sapphire (Al2O3), substitutional Ba on the Al site (BaAl), q = -1, Ba displaced from the lattice site after relaxation; PBEsol; length of each of the 3 shortest Ba–O contacts, counting neighbors of Ba and of its unrelaxed position 2.21 Å; longitudinal force constant between Ba and each of the 3 nearest O atoms neighboring it or its starting site 14.2 eV/Å²; distance r(Ba–O) to the 4th–6th closest O (counting the neighbours of Ba and those of its starting position) 2.58 Å; radial force constant for the 4th to 6th shortest Ba–O contacts (counting O atoms neighbouring Ba or its unrelaxed site) 3.1 eV/Å²